Computed values

Crystal & System & Theory & Remark & Result \\
\hline
(0001) twin boundary in WC-type TaN & pulled along its normal at 0 K with the lateral lattice held, 16-site bicrystal 2.9 Å across at its narrowest with boundaries 11 Å apart, 520 eV cutoff, strain counted from the clean bicrystal's length, tension positive & PBEsol & - & axial stress at an applied strain of 18% 85.4 GPa; axial stress at an applied strain of 18.75% 84.7 GPa; axial stress at an applied strain of 19.5% 83.7 GPa \\
O in an interstitial site at the Σ5 (210)[001] symmetric tilt grain boundary of fcc Cu & one O atom per 0.14 nm² of boundary, pulled along its normal at 0 K with the lateral lattice held, 30-site bicrystal 3.6 Å across at its narrowest with boundaries 12 Å apart, strain counted from the clean bicrystal's length, tension positive & r2SCAN & a rearranged structure's, as it has already given way in part & axial stress at an applied strain of 21% 9.6 GPa; axial stress at an applied strain of 24% 11.9 GPa; axial stress at an applied strain of 27% 13.8 GPa; axial stress at an applied strain of 30% 15.4 GPa \\
interstitial B at the Σ9 (221)[1-10] symmetric tilt grain boundary in CsCl-type NiAl & one B atom per 0.25 nm² of boundary, pulled along its normal at 0 K with the lateral lattice held, 56-site bicrystal 4.0 Å across at its narrowest with boundaries 14 Å apart, strain counted from the clean bicrystal's length, tension positive & r2SCAN & a lower structure of the boundary may exist & axial stress at an applied strain of 0% -7.1 GPa; axial stress at an applied strain of 3% 1.2 GPa; axial stress at an applied strain of 6% 7.7 GPa; axial stress at an applied strain of 9% 12.5 GPa; axial stress at an applied strain of 12% 15.6 GPa; axial stress at an applied strain of 15% 17.7 GPa \\
perfect crystal of hcp Ru & pulled normal to (21-30) at 0 K with the lateral lattice held and no shear, in its smallest cell, which allows no slip, tension positive & RPBE & - & axial stress at an applied strain of 18% 40.2 GPa; axial stress at an applied strain of 19.5% 40.2 GPa; axial stress at an applied strain of 20.25% 40.1 GPa; axial stress at an applied strain of 21% 39.9 GPa; axial stress at an applied strain of 24% 38.7 GPa; axial stress at an applied strain of 27% 37.3 GPa \\
Σ11 (113)[1-10] symmetric tilt grain boundary in fluorite NiSi2 & pulled along its normal at 0 K with the lateral lattice held, 42-site bicrystal 3.8 Å across at its narrowest with boundaries 12 Å apart, 450 eV cutoff, strain counted from the clean bicrystal's length, tension positive & RPBE & - & axial stress at an applied strain of 0% 0.5 GPa; axial stress at an applied strain of 3% 5.8 GPa; axial stress at an applied strain of 6% 10.0 GPa; axial stress at an applied strain of 9% 13.2 GPa; axial stress at an applied strain of 12% 15.7 GPa \\
a perfect crystal of fcc Ir & pulled normal to (210) at 0 K with the lateral lattice held and no shear, in its smallest cell, which allows no slip, tension positive & RPBE & - & axial stress at an applied strain of 0% -0.1 GPa; axial stress at an applied strain of 3% 15.6 GPa; axial stress at an applied strain of 6% 27.2 GPa; axial stress at an applied strain of 9% 35.2 GPa; axial stress at an applied strain of 12% 39.9 GPa; axial stress at an applied strain of 15% 42.0 GPa \\
Σ5 (310)[001] symmetric tilt grain boundary in bcc Mo & pulled along its normal at 0 K with the lateral lattice held, 52-site bicrystal 5.2 Å across at its narrowest with boundaries 13 Å apart, 520 eV cutoff, strain counted from the clean bicrystal's length, tension positive & PBEsol & - & axial stress at an applied strain of 0% -0.3 GPa; axial stress at an applied strain of 3% 11.1 GPa; axial stress at an applied strain of 6% 20.3 GPa; axial stress at an applied strain of 9% 27.3 GPa; axial stress at an applied strain of 10.5% 30.1 GPa; axial stress at an applied strain of 11.25% 31.3 GPa \\